Task: estimate the HSE06 on r²SCAN geometries result for an In atom (bonded to 5 O at 2.05 to 2.25 Å) in amorphous indium-zinc oxide (1:1 In:Zn) (defect-free, melt-quenched sample 4) (remark: such values missed their lab check, which had only other elements; a learned potential made the glass).
Answer: C_Q (e²qQ/h) of ¹¹⁵In 147 MHz